{"compound": "Hf3Ge3S2Se10", "space_group": "Cm", "method": "rev-vdW-DF2", "D(E) averaged from about 0.4 eV below to about 0.4 eV above E_F [states/eV per atom]": 0.267}
{"compound": "Cu3SbS4", "space_group": "Amm2, No. 38", "system": "Ima2 order", "method": "HSE06 hybrid DFT", "remark": "doubtful: a label or description may not fit the structure that was computed", "D(E) averaged from about 0.4 eV below to about 0.4 eV above E_F [states/eV per atom]": 0.326}
{"compound": "NiAu2", "space_group": "I4/mmm, No. 139", "method": "DFT (PBEsol)", "remark": "doubtful: it relaxed to a cell whose proportions differ from the given one's by over 8%", "D(E) averaged from about 0.4 eV below to about 0.4 eV above E_F [states/eV per atom]": 1.153}
{"compound": "Pd6TeSe7", "space_group": "Cm, No. 8", "method": "rVV10", "D(E) averaged from about 0.4 eV below to about 0.4 eV above E_F [states/eV per atom]": 0.464}
{"compound": "Hf8NiAu3", "space_group": "P4/mmm, No. 123", "method": "r2SCAN meta-GGA", "D(E) averaged from about 0.4 eV below to about 0.4 eV above E_F [states/eV per atom]": 0.499}
{"compound": "Ba5SrLa2In8", "space_group": "I4/mmm", "method": "SG4", "D(E) averaged from about 0.4 eV below to about 0.4 eV above E_F [states/eV per atom]": 0.739}
{"compound": "Au2SnBi", "space_group": "P3m1", "method": "DFT (PBEsol)", "D(E) averaged from about 0.4 eV below to about 0.4 eV above E_F [states/eV per atom]": 0.397}
{"compound": "GePb8C3", "space_group": "P3m1, No. 156", "method": "r2SCAN meta-GGA", "D(E) averaged from about 0.4 eV below to about 0.4 eV above E_F [states/eV per atom]": 0.416}
{"compound": "Sr2YO3", "space_group": "P-3m1, No. 164", "system": "P-3m1 order with 17% unlike pairs", "method": "HSE06 hybrid DFT", "D(E) averaged from about 0.4 eV below to about 0.4 eV above E_F [states/eV per atom]": 0.167}
{"compound": "Ca8Pd5AuZn2", "space_group": "Fmm2, No. 42", "system": "Fmm2 order with 33% unlike pairs", "method": "r2SCAN meta-GGA", "D(E) averaged from about 0.4 eV below to about 0.4 eV above E_F [states/eV per atom]": 0.418}
{"compound": "TaPb2", "space_group": "Fddd, No. 70", "method": "r2SCAN-L", "D(E) averaged from about 0.4 eV below to about 0.4 eV above E_F [states/eV per atom]": 0.542}
{"compound": "Sc2Ni9Ga", "space_group": "P4/mmm, No. 123", "method": "DFT (PBEsol)", "D(E) averaged from about 0.4 eV below to about 0.4 eV above E_F [states/eV per atom]": 0.967, "spin polarisation of the electronic states near the Fermi level [%]": -21.82, "maximum spin magnetic moment on a single atom [μ_B]": 0.311}
{"compound": "La2MnO4", "space_group": "Fmmm, No. 69", "method": "DFT (PBEsol)", "remark": "doubtful: it relaxed to a cell whose proportions differ from the given one's by over 8%", "D(E) averaged from about 0.4 eV below to about 0.4 eV above E_F [states/eV per atom]": 0.293, "spin polarisation of the electronic states near the Fermi level [%]": -55.55, "maximum spin magnetic moment on a single atom [μ_B]": 3.182}
{"compound": "W2AuSe4", "space_group": "Fd-3m, No. 227", "method": "HSE06 hybrid DFT", "remark": "doubtful: the cells may be in different spin or electronic states, so their differences needn't come from the stated change", "D(E) averaged from about 0.4 eV below to about 0.4 eV above E_F [states/eV per atom]": 0.603}
{"compound": "Sc2Zn3Si", "space_group": "Fmmm", "method": "DFT (PBEsol)", "D(E) averaged from about 0.4 eV below to about 0.4 eV above E_F [states/eV per atom]": 0.545}
{"compound": "Zr5S6Te4", "space_group": "P3m1", "method": "r2SCAN+rVV10", "D(E) averaged from about 0.4 eV below to about 0.4 eV above E_F [states/eV per atom]": 0.259}